DFT results

r2SCAN meta-GGA run on Hf (P63/mmc), interstitial F, under 1 bar of F2, if no compound forms (remark: not checked against measurements; beyond the dilute limit, so only a formal value) finished: log10 of the solubility in F atoms per host atom (100 °C) = 48.5, log10 of the solubility in F atoms per host atom (400 °C) = 25.1, log10 of the solubility in F atoms per host atom (800 °C) = 14.3
r2SCAN+rVV10 on rescaled r2SCAN geometries run on hexagonal titanium diboride (P6/mmm), F_i center, under 1 bar of F2, if no compound forms (remark: not checked against measurements) finished: log10 of the solubility in F atoms per host atom (100 °C) = -54.4, log10 of the solubility in F atoms per host atom (400 °C) = -32.2, log10 of the solubility in F atoms per host atom (800 °C) = -21.9